First-principles data

DFT (r2SCAN) run on AgYbCaSi3 (No. 69) finished: optical absorption per unit volume of a small spherical particle in water between 400 and 700 nm = 12 μm²/μm³, optical absorption per unit volume of a small spherical particle in water between 700 and 1350 nm = 6.0 μm²/μm³
r2SCAN+U run on IrCoLaRaO6 (No. 1) finished: electron effective mass = 3.20 m0
r2SCAN+U run on Pb3Cr2P4O16 (No. 14) finished: ΔE_hull = 0.0 meV per atom, crystal density = 5.47 g cm⁻³, DFT+SOC formation energy = -2.294 eV atom⁻¹
DFT (r2SCAN) run on Sc6CSe3S2 (No. 12) finished: CIE 1976 lightness = 53, colour parameter a* = 11, CIE 1976 b* coordinate = -4, CIELAB chroma C* = 11
DFT (r2SCAN) run on Ni4Pt3Zn (C2) finished: magnetization = 0.41 T, P(EF) = -67 %
r2SCAN+U+rVV10 run on FeRb2Br4 (No. 2) finished: cell volume per atom = 34.6 Å³ per atom
DFT (r2SCAN) run on Cd4NaAs3 (No. 166) finished: optical absorption per unit volume of a small spherical particle in water between 400 and 700 nm = 8.4 μm²/μm³, optical absorption per unit volume of a small spherical particle in water between 700 and 1350 nm = 2.0 μm²/μm³
DFT (r2SCAN) run on PdCo3N (No. 221) finished: magnetic moment per atom = 1.13 μ_B/atom
r2SCAN+rVV10 run on C22H24O6S2 (No. 2) finished: elastic tensor component C11 = 20.4 GPa, elastic tensor component C12 = 10.6 GPa, elastic tensor component C13 = 8.1 GPa, elastic tensor component C22 = 21.6 GPa, elastic tensor component C23 = 12.3 GPa, elastic tensor component C33 = 24.2 GPa
r2SCAN+rVV10 run on NiAuBi4 (C2/c) finished: average Bader volume per Ni atom = 14.3 Å^3, average Bader volume per Au atom = 25.8 Å^3, average Bader volume per Bi atom = 27.9 Å^3
DFT (r2SCAN) run on SnSc5 (No. 65) finished: average Bader volume per Sc atom = 19.2 Å^3, average Bader volume per Sn atom = 40.9 Å^3
DFT (r2SCAN) run on Sc6TiRh5 (Cmmm) finished: largest local spin moment inside an integration sphere = 1.39 μ_B
r2SCAN+rVV10 run on Cs3KIn2Br6 (C2/m) finished: ΔE_hull = 56 meV per atom, cohesive energy = 3.02 eV atom⁻¹, crystal density = 4.03 g cm⁻³
DFT (r2SCAN) run on Sn2Ni6P (No. 189) finished: number of electrons in occupied 3d states per Ni atom = 8.9, DOS-weighted average of E − EF over occupied Ni 3d states = -2.37 eV, number of electrons in occupied 5s states per Sn atom = 1.4, DOS-weighted average of E − EF over occupied Sn 5s states = -8.80 eV, number of electrons in occupied 5p states per Sn atom = 3.1, DOS-weighted average of E − EF over occupied Sn 5p states = -4.31 eV
DFT (r2SCAN) run on Sn4Ti7 (No. 166) finished: number of electrons in occupied 3d states per Ti atom = 2.9, DOS-weighted average of E − EF over occupied Ti 3d states = -1.47 eV, number of electrons in occupied 5s states per Sn atom = 1.4, DOS-weighted average of E − EF over occupied Sn 5s states = -8.00 eV, number of electrons in occupied 5p states per Sn atom = 3.2, DOS-weighted average of E − EF over occupied Sn 5p states = -2.94 eV
r2SCAN+rVV10 run on TiBiS2 (No. 156) finished: CIE 1976 lightness = 72, colour parameter a* = 2, CIE 1976 b* coordinate = -3, CIELAB chroma C* = 4
r2SCAN+rVV10 run on ZrRb2CsCl8 (No. 10) finished: average Bader volume per Cs atom = 39.6 Å^3, average Bader volume per Rb atom = 25.5 Å^3, average Bader volume per Zr atom = 11.6 Å^3, average Bader volume per Cl atom = 31.6 Å^3
DFT (r2SCAN) run on Ga2AgY (No. 62) finished: R at λ = 450 nm = 61 %, R at λ = 550 nm = 58 %, R at λ = 633 nm = 58 %, R at λ = 650 nm = 59 %
r2SCAN+U run on CuPr2BaO5 (No. 127) finished: average net Bader charge per Ba atom = 1.55 e, average net Bader charge per Pr atom = 2.14 e, average net Bader charge per Cu atom = 1.02 e, average net Bader charge per O atom = -1.37 e
r2SCAN+rVV10 run on BaSnSb (P4/nmm) finished: interband ε2 at 3 eV = 7.9, interband ε2 at 5 eV = 7.4
r2SCAN+U run on MnCdMgF6 (No. 163) finished: ΔE_hull = 53 meV per atom, crystal density = 4.46 g cm⁻³
DFT (r2SCAN) run on GaZnPt2Ca (No. 119) finished: calcium 3d density of states at the Fermi energy per eV per calcium atom = 0.23, platinum 5d density of states at the Fermi energy per eV per platinum atom = 0.24, zinc 3d density of states at the Fermi energy per eV per zinc atom = 0.010, gallium 4s density of states at the Fermi energy per eV per gallium atom = 0.085, gallium 4p density of states at the Fermi energy per eV per gallium atom = 0.49
DFT (r2SCAN) run on Al3Pd4 (No. 148) finished: theoretical VBM–CBM gap = 0.00 eV
DFT (r2SCAN) run on Na3Cr2P3S12 (P21/c) finished: largest local spin moment inside an integration sphere = 2.72 μ_B, min E(other magnetic orders) − min E(altermagnetic orders) = -0.3 meV per magnetic atom
r2SCAN+U run on URb2Br4Cl2 (No. 12) finished: effective density of states in the valence band at 300 K = 1.3e+20 cm⁻³, E(VB) − E(VB−1) in the spin channel of the valence-band maximum = 0.07 eV, energy distance to the opposite-spin VBM = 0.95 eV
DFT (r2SCAN) run on CuRaKF6 (No. 149) finished: ΔE_hull = 63 meV per atom, cohesive energy = 4.06 eV atom⁻¹, crystal density = 4.47 g cm⁻³, DFT+SOC formation energy = -2.783 eV atom⁻¹
r2SCAN+U shifted to the HSE06 gap run on YAc2MoO6 (P21/c) finished: refractive index at 589 nm normal to the ab plane = 2.22, b-axis refractive index at 589 nm = 2.24, real part of the refractive index for E ∥ a at 589 nm = 2.24
DFT (r2SCAN) run on Co9MgSc2 (No. 166) finished: magnetic moment per atom = 1.12 μ_B/atom
DFT (r2SCAN) run on Cu2PtMgSc4 (No. 166) finished: number of electrons in occupied 3d states per Sc atom = 2.0, DOS-weighted average of E − EF over occupied Sc 3d states = -1.86 eV, number of electrons in occupied 5d states per Pt atom = 9.0, DOS-weighted average of E − EF over occupied Pt 5d states = -4.05 eV, number of electrons in occupied 3d states per Cu atom = 9.7, DOS-weighted average of E − EF over occupied Cu 3d states = -3.12 eV
hybrid DFT (HSE06) run on Cu2Rb3Br2Cl5 (No. 139) finished: maximum absolute local magnetic moment on Cu (atomic-sphere integration) = 0.67 μ_B
DFT (r2SCAN) run on MgTaFe4 (F-43m) finished: optical absorption per unit volume of a small spherical particle in water between 400 and 700 nm = 13 μm²/μm³, optical absorption per unit volume of a small spherical particle in water between 700 and 1350 nm = 4.1 μm²/μm³
DFT (r2SCAN) run on Cu3SrBa2O6 (No. 123) finished: heat of formation = -1.86 eV atom⁻¹